Computed values

MACE-MPA-0 (machine-learned potential) run on SnMo2HfO8 (P-4m2) finished: bulk modulus K = 210 GPa
MACE-MPA-0 (machine-learned potential) run on Ni3Co3Mg2C2 (P4mm) finished: bulk modulus K = 160 GPa
DFT-PBE run on K5PS4Cl2 (Amm2) finished: bulk modulus K = 13 GPa
SevenNet-0 (machine-learned potential) run on Sn2CuAu (Imm2) finished: bulk modulus K = 73 GPa
DFT-PBE run on gamma′-trinickel aluminide (Pm-3m) finished: bulk modulus K = 180 GPa; vs experiment: bulk modulus = 170 GPa
Stillinger-Weber (force field) run on ordered Cd0.5Zn0.5Se (P3m1) finished: bulk modulus K = 60 GPa
MACE-MPA-0 (machine-learned potential) run on lithium indium selenide (P3m1) finished: bulk modulus K = 29 GPa
PET-OMat-S (machine-learned potential) run on MnCdSe2 (R3m) (remark: not the ground state) finished: bulk modulus K = 46 GPa
PET-OMat-S (machine-learned potential) run on NiCo7Ta4 (C2/m) finished: bulk modulus K = 216 GPa
DFT (LDA) run on W2SrBaO8 (I-4) finished: bulk modulus K = 78 GPa
PET-MAD-S 1.6 (machine-learned potential) run on Hf3Nb3CN5 (P2/m) finished: bulk modulus K = 232 GPa
PET-MAD-S 1.6 (machine-learned potential) run on Sn2BiAu (P-3m1) finished: bulk modulus K = 65 GPa